Computed values

- ZnCd7S8 in #8: PBEsol mass density 4.783 g/cc, average nearest-neighbor distance 2.472 Å, unit-cell parameter a 27.62 Å, b lattice parameter 4.075 Å, unit-cell edge length c 7.075 Å, lattice angle β of the conventional cell 104.8 deg
- Sc6O5 in C2/m, N substituting for O (site 3 of 3), 1 in 15: r2SCAN+D3(BJ)-ATM (remark: doubtful: it includes the strain energy of another functional's geometry) substitutional energy 1.54 eV
- Ta8Ag in #139: PBEsol volume per atom 17.6 Å³/atom
- Ru2PtGa4 in I4/mmm, neutral He interstitial, 28-atom cell: PBEsol average DOS within approximately ±0.4 eV of the Fermi level 0.405 states/eV per atom
- ScHfRhCo in F-43m: MACE-MPA-0 (machine-learned potential) formation enthalpy -0.66 eV per atom
- Li3BiO4 in #13, neutral lithium monovacancy (V_Li) (site 2 of 3), vs. pure elements, 32 atoms/cell: vdW-DF-cx (remark: doubtful: it includes the strain energy of another functional's geometry) E_form 5.05 eV
- Sc4P2SbAsO16 in #71: r²SCAN volume per atom 10.4 Å³/atom
- LaPdGa2Al4 in P4/mmm, neutral Ga vacancy, 32-atom cell: r²SCAN average DOS within approximately ±0.4 eV of the Fermi level 0.266 states/eV per atom
- Al4Zr2C5 in R-3m, Cl substituting for C (next to 3 Al and 3 Zr), 1 in 20: OFR2 average DOS within approximately ±0.4 eV of the Fermi level 0.137 states/eV per atom
- RaPbTeO6 in P312, (11-20) surface, 8.3 Å film: HSE06 calculated lowest direct bandgap 3.121 eV
- AgAl in C2/m: HSE06 calculated energy band gap 0.00 eV
- V4Rh4Co in #139: HISS average DOS within approximately ±0.4 eV of the Fermi level 0.603 states/eV per atom